DFT results

crystal	symmetry	system	theory	remark	result
trigonal Pt$_2$Ga$_3$	P$\bar{3}$m1	cell and coordinates from the r²SCAN meta-GGA	LAK + Boltzmann transport with a constant mean free path	the same calculation in r2SCAN missed its lab check	295 K ordinary Hall coeff. (low field, B along a, − for electrons, + for holes) 3.97 ×10⁻¹⁰ m³/C; low-field ordinary Hall coefficient R$_H$ at 295 K for B ∥ c 4.59 ×10⁻¹⁰ m³/C; 295 K ordinary Hall coeff. (low field, avg. over directions, − for electrons, + for holes) 4.18 ×10⁻¹⁰ m³/C
trisilylamine adsorbed on amorphous Al2O3 with 7.2 OH per nm²	-	0.90 intact molecules per nm²	r²SCAN+rVV10	one small patch, and a learned potential made the glass; the surface is metastable, as it has a lower form	Bader net charge on the adsorbed molecule or its fragments 0.00 e; ΔE$_{vac}$ on adsorption 0.14 eV
hcp Ru (0001) facet carrying one O adatom per cell	-	A = 101 Å² per surface cell	PBEsol + Boltzmann transport	the same calculation in r2SCAN missed its lab check	non-specularity 1 − p of electron scattering (0 if specular) 0.429; thickness-normalized surface resistivity contribution, Δρ·t per surface, thick film 3.08 μΩ cm nm; diffuse electron scattering cross section per defect 39.9 Å²; defect-induced increase in the resistivity-thickness product, scaled to a defect density of 1 nm⁻² 2.87 μΩ cm nm
non-polar Pbcn phase of HfO$_2$ with 6.25% of the cations replaced by In and 6.25% by Nb	-	relaxed lattice parameters and positions (zero stress), one Hf$_{28}$In$_2$Nb$_2$O$_{64}$ SQS, no configurational averaging	r2SCAN	not checked against measurements	relative energy with respect to the ferroelectric Pca2_1 phase 5.7 meV per formula unit
gas-phase negative ion formation via e⁻ + MoO(OH)$_2$ → Mo(OH)$_2$⁻ + O	-	-	B2GP-PLYP-D3(BJ)//ωB97X-D3(BJ)	not checked against measurements; a ground state's spin is unsure; spin-contaminated	0 K thermochemical limit for the reaction 6.18 eV
H + Cu system (two neutral atoms in free space)	-	lowest-energy state found, μ > 0 for Cu(δ+) polarity	scalar-relativistic r²SCAN	-	dipole moment at R = 0.05 Å 0.33 D; dipole moment at R = 0.07 Å 0.42 D; dipole moment at R = 0.1 Å 0.47 D; dipole moment at R = 0.125 Å 0.51 D; dipole moment at R = 0.15 Å 0.55 D; dipole moment at R = 0.2 Å 0.64 D
OH-terminated amorphous HfO$_2$ (6.7 OH nm⁻²)	-	MoO2Cl2 adsorbed on a full inhibitor layer of butylphosphonic acid (bound by BuPO3H2 + OH* → PC4H10O3* + H2O; 3.3 per nm²), simulation cell cross-section 1.19 nm²	r²SCAN+rVV10	not checked against measurements; includes a rearrangement of the surface; one patch of a glass that a learned potential made; the reference layer relaxed to a lower form	adsorption energy for molecular (undissociated) adsorption, negative if favourable -0.76 eV
tetragonal LuAg$_2$	I4/mmm	cell and coordinates from the r²SCAN meta-GGA	PBEsol	-	Fermi velocity averaged over the Fermi surface 7.92 ×10⁵ m/s
underdense amorphous InGaZnO$_4$ of density 5.24 g/cm³	-	O atom (bonded to 1 In and 2 Zn; to 1 In and 3 Zn without the defect; 3.81 Å from the defect) at interstitial H (charge -1; as H on metal; nearest metals In at 1.9 Å, In at 2.1 Å, Ga at 3.1 Å, Zn at 3.3 Å and Zn at 3.5 Å)	HSE06 on r²SCAN geometries	such values missed their lab check; a learned potential made the glass; usually not the lowest form at this charge	NQCC C_Q for ¹⁷O 2.66 MHz
a-Si$_3$N$_4$ with 4.3 NH$_2$/nm² and 4.3 NH/nm²	-	reaction N-H* + HfCp(NMe2)3 → N-Hf(C5H5)(NMe2)2* + HNMe2 (HfCp(NMe2)3 = (cyclopentadienyl)tris(dimethylamido)hafnium) at a full inhibitor layer of butyltrihydroxysilane (bound by Si(nBu)(OH)3 + NH2* → SiC4H11O3* + NH3; 3.4 per nm²), less one molecule per cell,, simulation cell cross-section 1.16 nm²	r²SCAN+rVV10	an unconfirmed saddle; one patch of a glass that a learned potential made; the reference layer relaxed to a lower form; the slab has a lower form	transition-state H-N distance of the reacting pairs, shorter of the two 1.05 Å; longer reacting H-N distance at the transition state 1.88 Å; transition-state Hf-N distance of the reacting pairs, shorter of the two 2.25 Å; longer reacting Hf-N distance at the transition state 2.95 Å
the gas-phase reaction Mo(cyclo[CH2CHCHCHCHCHCH])(CO)2 + Si(OH)(NH2)3 → MoH(cyclo[CH2CHCHCHCHCHCH])(OSi(NH2)3)(CO)2	-	second reactant: a molecular model of a silanol on nitride; surface modeled: silicon nitride	PBE0-D3(BJ)//ωB97X-D3(BJ)	not checked against measurements	enthalpy of activation at 298 K (singlet pathway, from separated reactants) -1.0 kJ mol⁻¹
titanium on the Ru sublattice at the Σ3 (111)[1$\bar{1}$0] symmetric tilt grain boundary in RuAl with the CsCl structure	-	GB solute coverage = 1.62 atoms nm⁻²	LAK + Landauer transport	the same calculation in r2SCAN missed its lab check on pure metals' clean boundaries; may not be converged	excess specific resistance relative to the clean boundary 0.32 fΩ m²; resistance–area product (RA) 1.85 fΩ m²; average reflection probability R 71.9 %; G/A (Landauer) 0.3891 ×10¹⁵ S/m²
gas-phase reaction B(NEt2)3 + NH3 → B(NH2)(NEt2)2 + HNEt2	-	-	PBE0-D3(BJ)	not checked against measurements; the barrier from the reactants' complex may be much higher	one-step activation enthalpy at 298 K relative to the separated reactants 112.0 kJ mol⁻¹; S(TS) − ΣS(separated reactants) at 298 K and 1 bar, one step -160 J/(mol K)
12.5 cat.% La + 6.25 cat.% Ge co-doped tetragonal ZrO$_2$ (P42/nmc) with compensating O vacancies on 3.12% of O sites	-	relaxed lattice parameters and positions (zero stress), one Zr$_{26}$La$_4$Ge$_2$O$_{62}$ SQS, no configurational averaging	PBEsol	not checked against measurements; the tetragonal cell is distorted, and is tetragonal only on average	minimum pseudocubic lattice parameter 5.130 Å; intermediate axis length of the pseudocubic unit cell 5.174 Å; longest edge of the pseudocubic cell 5.180 Å
hydrogen interstitial near the heterointerface of an amorphous ZrO$_2$ film on amorphous Al$_2$O$_3$	-	1.7 Å from interface 1 in a-Al$_2$O$_3$, bonded to 1 O for q = +1 and to 1 Al for q = -1	HSE06	one site in one model	total spin moment in charge state -1 0.00 μ_B; closest-neighbor bond length of the H atom, to Al, charge state -1 1.611 Å; IAO partial charge on H (charge state -1) -0.23 e
amorphous In-Ga-Zn oxide (In:Ga:Zn = 2:3:1)	-	In atom (neighbours O at 2.04, 2.04, 2.05 and 2.07 Å; nearest metal Zn at 3.21 Å; 3.02 Å from the defect) at an O vacancy (charge +1; the missing O was bonded to 2 In and 1 Ga; nearest metals In at 2.3 Å, In at 2.4 Å, Ga at 2.9 Å, In at 3.0 Å and Zn at 3.4 Å)	LAK on r²SCAN geometries	not checked against measurements; a learned potential made the glass; it may ionize in a larger cell; the isotropic part lacks core polarization; this form is never the stable one in HSE06	¹¹⁵In Fermi contact hyperfine coupling 143 MHz; smallest-magnitude principal value of the ¹¹⁵In hyperfine tensor 141 MHz; A$_{mid}$(¹¹⁵In) (hyperfine principal value of intermediate magnitude) 142 MHz; strongest principal hyperfine coupling to the indium-115 nucleus 145 MHz